According to optPBE-vdW, Pd2InGa2 [Cm] (remark: doubtful: it includes the strain energy of another functional's geometry) has a mixing energy relative to Pd2In3 and Pd2Ga3 in the P-3m1 structure of 15.03 meV atom⁻¹.